{"compound": "Nb-Al-Sn compound Nb5AlSn2", "space_group": "#140", "system": "(1 0 1)-oriented surface, 6.9 Å film", "method": "HISS", "remark": "doubtful: it includes the strain energy of another functional's geometry", "surface energy per unit area [J m⁻²]": 2.17}
{"compound": "Sr2AgGa4Ge3", "space_group": "C222", "system": "Si substituting for Ga (site 2 of 3), 1 in 12", "method": "LDA", "remark": "doubtful: it includes the strain energy of another functional's geometry", "substitutional energy [eV]": 0.56}
{"compound": "Sc-Hf-Zn-In compound ScHfZnIn", "space_group": "#99", "system": "Ga incorporated on the Zn sublattice (Ga(Zn)), 1 in 8", "method": "r²SCAN", "lattice constant a [Å]": 3.139, "c-axis length [Å]": 8.067, "mean dopant-site bond length (CN = 12) [Å]": 2.977, "relative change in volume per atom [%]": 0.093}
{"compound": "Hf3AuCu2Zn3", "space_group": "P-62m", "system": "(10-10) surface, 12.0 Å film", "method": "LDA", "density of states within about 0.2 eV of the Fermi energy [states/eV per atom]": 0.927}
{"compound": "ilmenite MgTiO3", "system": "Ta incorporated on the Mg sublattice (Ta(Mg)), 1 in 14", "method": "PBEsol+DMFT", "largest lasting magnetic moment of any d shell in the paramagnetic regime [μB]": 0.858, "maximum instantaneous local moment of a d shell [μB]": 1.382}
{"compound": "Ba4Sn3TeS12", "space_group": "#6", "method": "PET-OMat-S (machine-learned potential)", "highest Gamma-point phonon wavenumber of the calculated cell [cm⁻¹]": 318.3, "BaTeS3–BaSnS3 mixing energy (Pnma endmembers as reference) [meV per atom]": 18.35}
{"compound": "Nb6CP2", "space_group": "#12", "system": "Ti incorporated on the Nb sublattice (Ti(Nb)) (14-fold site), 1 in 18", "method": "GGA-PBEsol", "substitutional energy [eV]": -0.42}
{"compound": "tantalum sulfide Ta3S4", "space_group": "#176", "method": "PET-OMat-S (machine-learned potential)", "elastic modulus C44 [GPa]": 61.64, "VRH Poisson's ratio": 0.259, "polycrystalline longitudinal sound velocity [km/s]": 4.520, "polycrystalline shear wave velocity [km/s]": 2.579, "Debye temperature (elastic) [K]": 317.7}